Calculated properties

AcNaPo2 (R-3m), (11-20)-oriented surface, 7.2 Å film
functional: HSE06 hybrid DFT
surface energy γ: 0.6 J/m^2

Sc2PdGa3 intermetallic (P6_3/mmc)
functional: r2SCAN meta-GGA
cell parameter a: 5.292 Å
lattice constant c: 8.396 Å
ρ: 6.614 g/cm^3
mean nearest-neighbour distance: 2.743 Å
shortest interatomic distance d_min: 2.588 Å

indium gallium aluminum phosphide In4Ga3AlP8 (Pm), neutral vacant Ga site (site 2 of 3), 32-atom cell
functional: r2SCAN+D3(BJ)-ATM
remark: doubtful: the moment doesn't fit the electron count, so bands are partly filled on this k-mesh
total spin moment ms of the cell: 0.815 μ_B
max. atomic spin moment ms: 0.133 μ_B

As3Be2PSn2 (C2), S replacing P, 1 in 6
functional: DFT (PBEsol)
theoretical widest band gap in the vicinity of the Fermi level: 0.550 eV
theoretical highest occupied to lowest unoccupied eigenvalue gap: 0.000 eV

MoPt (Pmma), (110) surface, 7.0 Å film
functional: HSE06 hybrid DFT
remark: doubtful: it includes the strain energy of another functional's geometry
surface energy γ: 3.1 J/m^2

CdHK2Sb (P2_1/m), (100)-oriented surface, 7.1 Å film
functional: HSEsol
theoretical energy gap: 1.2 eV

BiSBr (P21/m), neutral S vacancy, 24-atom cell
functional: r2SCAN+D4
theoretical widest band gap in the vicinity of the Fermi level: 1.522 eV
theoretical highest occupied to lowest unoccupied eigenvalue gap: 1.522 eV
expt.: undoped BiSBr (Pnma): optical gap = 1.96 eV (optical absorption)

Ti2NbSn intermetallic (Fm-3m)
functional: WC
density of states N(E) averaged over approximately EF ± 0.4 eV: 0.794 states/eV per atom

Ag4Cu (C2/m), neutral Ag vacancy, 30-atom cell
functional: r2SCAN-L
density of states N(E) averaged over approximately EF ± 0.4 eV: 0.277 states/eV per atom

monoclinic HfO2, (100)-oriented surface, 15.1 Å film
functional: mBEEF
conduction band minimum below the vacuum level: 3.5 eV
expt.: HfO2 (phase not stated): electron affinity = 2.7 eV

strontium nickel oxide SrNiO3 (P6_3mc), (10-10)-oriented surface, 13.9 Å film
functional: PET-OMAD-S+D3(BJ) (machine-learned potential)
surface energy γ: 1.0 J/m^2

LaPt2PdSi2 (P-3m1), (11-20) surface, 10.5 Å film
functional: r2SCAN+SOC
density of states N(E) averaged over approximately EF ± 0.2 eV: 0.436 states/eV per atom

Br6CaKNaSr (R3)
functional: r2SCAN meta-GGA
atomic volume: 35 Å³/atom

PtPdTe4, (110) film, about 12 Å thick (on the ordered crystal's own axes)
functional: HSE06 hybrid DFT
remark: doubtful: this k-mesh is coarse for a metal
E_vac − EF: 4.9 eV

Ag2CdGa2S8Zn3 (P1), Cu replacing Zn (site 3 of 3), 1 in 6
functional: HSE06 hybrid DFT
theoretical widest band gap in the vicinity of the Fermi level: 1.582 eV
theoretical highest occupied to lowest unoccupied eigenvalue gap: 0.775 eV
total spin moment ms of the cell: 1 μ_B
max. atomic spin moment ms: 0.505 μ_B

Ir3Rh intermetallic (P6_3/mmc), (0001)-oriented surface, 6.6 Å film
functional: r2SCAN meta-GGA
E_vac − EF: 5.6 eV

Pt2Ag3 (I4/mmm), (101) surface, 8.3 Å film
functional: HSE06 hybrid DFT
theoretical energy gap: 0.0 eV

Ta2NbAl2 intermetallic, (100)-oriented film, about 14 Å thick (on the ordered crystal's own axes), with Ga for the outermost Al
functional: r2SCAN meta-GGA
E_vac − EF: 4.4 eV

NbIr2Co intermetallic (P4/mmm), Fe replacing Co, 1 in 8
functional: vdW-DF-C09
remark: doubtful: it includes the strain energy of another functional's geometry
substitutional energy: 0.2 eV

Cr3Au5 intermetallic (Cmmm), Ti replacing Cr (next to 8 Au and 4 Cr), 1 in 12
functional: r2SCAN meta-GGA
remark: not the ground state; doubtful
density of states N(E) averaged over approximately EF ± 0.4 eV: 0.548 states/eV per atom
spin polarization ratio near the Fermi energy: 27.77 %
total spin moment ms of the cell: 46.13 μ_B
max. atomic spin moment ms: 3.973 μ_B

tin sulfide SnS2 (R-3m), Fe replacing Sn (site 1 of 2), 1 in 12
functional: r2SCAN meta-GGA
remark: doubtful: it includes the strain energy of another functional's geometry
substitutional energy: 1.2 eV

Y2BiSbO8 (Cmmm), neutral Bi-on-Y antisite, 24-atom cell, from the pure elements
functional: DFT (PBEsol)
E_f: 6.3 eV

niobium copper gallium carbide Nb4CuGaC2 (P-6m2)
functional: MACE-MPA-0 (machine-learned potential)
E_form: -0.4 eV atom⁻¹

lanthanum nickel nitride La2NiN2 (I4/mmm), O replacing N, 1 in 10
functional: rev-vdW-DF2+U
remark: doubtful: the average over energy may be far from the value at the Fermi level itself, and can even change the other way
density of states N(E) averaged over approximately EF ± 0.4 eV: 0.161 states/eV per atom